hybrid DFT (HSE06) predicts that orthorhombic W5Ag3(100) surface (Immm) (t_film = 8.3 Å) has a work function of 4.00 eV. hybrid DFT (HSE06) predicts that tetragonal SrRuSn3(100) surface (I4mm) (t_film = 7.2 Å) has a work function of 3.92 eV. hybrid DFT (HSE06) predicts that tetragonal PdCu2(001) surface (I4/mmm) (t_film = 13.4 Å) has a work function of 4.27 eV. hybrid DFT (HSE06) gives a (100) film of Ru2Co3 (about 11 Å thick ({211} on the underlying cubic axes), with Cu for the outermost Ru) (remark: doubtful) a work function of 4.32 eV. r2SCAN+SOC gives the (10-10) surface of YPtSn (P-62m) (12.9 Å film) a work function of 3.29 eV. hybrid DFT (HSE06) predicts that a (11-20)-cut slab of Ca2AgAuAs2 (thickness ≈ 9 Å, Hg substituted for the outermost Ag) (remark: doubtful: this k-mesh is coarse for a metal) has a work function of 4.38 eV. DFT (r2SCAN) gives a (101) film of MgZr2Au3 (about 12 Å thick ({301} on the underlying tetragonal axes), with Cu for the outermost Au) a work function of 3.91 eV. hybrid DFT (HSE06) gives orthorhombic Nb6Mo5Rh(001) surface (Immm) (t_film = 13.5 Å) a work function of 4.56 eV.